Formula & Case & Theory & Remark & Result \\
\hline
detachment of the CCHCHCHCH ring from Ir(cyclo[CCHCHCHCH])* on Ir(100), with both the ring and Ir remaining adsorbed & - & RPBE//rev-vdW-DF2 & an adsorbate's ring lies on the surface, and has nearly left its metal & activation energy from the adsorbed reactant 0.48 eV \\
surface reaction SiHCl3* → SiHCl2* + Cl* over MnP-structured RhSi(011), Si-terminated, axes b < a < c, with a preadsorbed Rh density of 20.2 per nm² & 1.58 nm² cell & RPBE//rev-vdW-DF2 & an adsorbed state may be short-lived; it may split as it lands; the saddle is mainly another motion than the bond's breaking; the reactant is unbound in this method, so this means little & activation energy from the adsorbed reactant 0.34 eV \\
the reaction Co(tmeda)(C2H4)* → Co(tmeda)* + C2H4* on Co(0001) & tmeda: tetramethylethylenediamine & optB88-vdW//rev-vdW-DF2 & the same calculation in rev-vdW-DF2 missed its lab check & activation energy from the adsorbed reactant 0.03 eV \\
Ni(CH2CHCH2)2* → Ni(CH2CHCH2)* + CH2CHCH2* on the (111) face of NiSi, Ni/Si-terminated, with 5.2 I nm⁻² preadsorbed & 1.16 nm² cell & optB88-vdW//rev-vdW-DF2 & the same calculation in rev-vdW-DF2 missed its lab check on clean surfaces' barriers; the layer rearranges into a higher form than its reference, and a lower one may exist; the saddle has no imaginary mode on a rigid slab; the surface itself rearranges & activation energy from the adsorbed reactant 0.20 eV \\
CH3CH(CH3)O* → CH3CHCH3* + O* on N/Ti-terminated TiN(100) & - & rev-vdW-DF2 & this method missed its lab check & activation energy from the adsorbed reactant 1.81 eV \\
Si3H8* → SiH3SiH2SiH2* + H* on Br-precovered, Si-terminated Mo3Si(110) (7.4 Br/nm²) & 1.35 nm² cell & RPBE//rev-vdW-DF2 & it may split as it lands; the layer rearranges into a higher form than its reference, and a lower one may exist; only an estimate, as no saddle converged; the reactant is unbound in this method, so this means little & activation energy from the adsorbed reactant 2.07 eV \\
reaction AlH(N(CH3)2)2* → Al(N(CH3)2)2* + H* on Al-terminated NiAl(100) & - & optB88-vdW//rev-vdW-DF2 & the same calculation in rev-vdW-DF2 missed its lab check & activation energy from the adsorbed reactant 0.60 eV; energy of the activated complex relative to the reactant in the gas phase -2.93 eV \\
AlH2(acac)* → AlH2* + acac* on Pt(111) & acac: acetylacetonate & rev-vdW-DF2 & this method missed its lab check; the path may rise further; only an estimate, as no saddle converged; further bonds break past the saddle & activation energy from the adsorbed reactant 0.09 eV; energy of the activated complex relative to the reactant in the gas phase -0.22 eV \\
reaction AlH2(iPr-amd)* → AlH(iPr-amd)* + H* on Al/Cu-terminated θ-CuAl2(101) & iPr-amd: N,N'-diisopropylacetamidinate & r²SCAN+rVV10//rev-vdW-DF2 & the same calculation in rev-vdW-DF2 missed its lab check & activation energy from the adsorbed reactant 0.26 eV; energy of the activated complex relative to the reactant in the gas phase -1.54 eV \\
cyclo[C(CH2CH3)CH2CH2CHCH]* → EtCpH* + H* on Rh(100) & EtCpH: 1-ethylcyclopentadiene & RPBE//rev-vdW-DF2 & - & activation energy from the adsorbed reactant 0.30 eV \\
Mo((CH3)3CN)2(N(CH3)2)2* → Mo((CH3)3CN)2(N(CH3)2)* + N(CH3)2* on Mo(110) with 9.1 CO/nm² preadsorbed & 1.75 nm² cell & optB88-vdW//rev-vdW-DF2 & the same calculation in rev-vdW-DF2 missed its lab check on clean surfaces' barriers & activation energy from the adsorbed reactant 0.02 eV \\
the reaction C2H5* → CH3CH* + H* on Si/Ti-terminated C54-TiSi2(131) (axes a < b < c) & - & rev-vdW-DF2 & this method missed its lab check & activation energy from the adsorbed reactant 0.70 eV \\
Al(CH3)2Cl* → Al(CH3)2* + Cl* on a RhAl(110) slab (Al/Rh-terminated) with a preadsorbed Cl coverage of 5.9 nm⁻² & 1.01 nm² cell & RPBE//rev-vdW-DF2 & the layer rearranges into a higher form than its reference, and a lower one may exist; an adsorbed state may be short-lived; only an estimate, as no saddle converged; the reactant is unbound in this method, so this means little & activation energy from the adsorbed reactant 0.66 eV \\
SiH2SiH2(a) → 2 SiH2(a) over the Si/Ti-terminated Ti5Si3(0001) facet & - & rev-vdW-DF2 & this method missed its lab check; the program warned about an electronic state & activation energy from the adsorbed reactant 0.77 eV \\
dissociation of Al(CH3CH(CH2)CH3)F2* into AlF2* and CH3CH(CH2)CH3* on Al-terminated Ni2Al3(10-11) & - & r²SCAN+rVV10//rev-vdW-DF2 & the same calculation in rev-vdW-DF2 missed its lab check & activation energy from the adsorbed reactant 0.69 eV; energy of the activated complex relative to the reactant in the gas phase -2.00 eV \\
reaction Ru(EtCp)2* → Ru(EtCp)* + (EtCp)* on Al-terminated RuAl(100) precovered with 14.9 Al per nm² & 1.61 nm² cell & RPBE//rev-vdW-DF2 & the barrier may be too high, as the path starts above the reactants' lowest state; the layer is metastable; the path may rise further; only an estimate, as no saddle converged; the reactant is unbound in this method, so this means little & activation energy from the adsorbed reactant 2.51 eV \\
reaction ScCp3* → ScCp2* + (Cp)* on Al/Sc-terminated Al3Sc(111) precovered with 15.3 Al per nm² & 2.03 nm² cell & rev-vdW-DF2 & this method missed its lab check on clean surfaces' barriers; the surface itself rearranges; the layer rearranges into a higher form than its reference, and a lower one may exist; only an estimate, as no saddle converged & activation energy from the adsorbed reactant 0.56 eV; energy of the activated complex relative to the reactant in the gas phase -0.55 eV \\
the reaction Hf(NH)F* → Hf(NH)* + F* on Hf/N-terminated HfN(100) & - & optB88-vdW//rev-vdW-DF2 & the same calculation in rev-vdW-DF2 missed its lab check & activation energy from the adsorbed reactant 1.42 eV \\
the reaction B2* → 2 B* on Co/Si-terminated CoSi(100) & - & rev-vdW-DF2 & this method missed its lab check; the surface itself rearranges; the saddle has no imaginary mode on a rigid slab; the top lies below the separated reactants or products & activation energy from the adsorbed reactant 1.55 eV \\
reaction MoH2Cp2* → MoH2(cyclo[CCHCHCHCH])(Cp)* + H* on Mo/N-terminated β-Mo2N(001) & - & optB88-vdW//rev-vdW-DF2 & the same calculation in rev-vdW-DF2 missed its lab check; an adsorbate's ring lies on the surface, and has nearly left its metal; it probably has a faster way to split & activation energy from the adsorbed reactant 0.55 eV \\
Si2H6* dissociation to 2 SiH3* on NbSi2(10-12) (Si-terminated) with a preadsorbed CH3O coverage of 7.8 nm⁻² & 1.53 nm² cell & optB88-vdW//rev-vdW-DF2 & the same calculation in rev-vdW-DF2 missed its lab check on clean surfaces' barriers; the surface itself rearranges; an adsorbed state may be short-lived; it may split as it lands; the barrier may be too low, as DFT didn't follow the whole path & activation energy from the adsorbed reactant 2.88 eV \\
the reaction CHCHCHCHCCH* → CHCCHCHCCH* + H* on W(110) & - & optB88-vdW//rev-vdW-DF2 & the same calculation in rev-vdW-DF2 missed its lab check & activation energy from the adsorbed reactant 0.50 eV \\
reaction Pt(CH3)2(CO)2* → Pt(CH3)2(CO)* + CO* on Si-terminated PtSi(011) (axes b < a < c) precovered with 2.5 H per nm² & 1.58 nm² cell & rev-vdW-DF2 & this method missed its lab check on clean surfaces' barriers; it may split as it lands; only an estimate, as no saddle converged & activation energy from the adsorbed reactant 0.38 eV \\
the reaction CoH(PF3)4* → CoH(PF3)3* + PF3* on Co/Si-terminated CoSi2(110) & - & RPBE//rev-vdW-DF2 & the reactant is unbound in this method, so this means little & activation energy from the adsorbed reactant 1.74 eV \\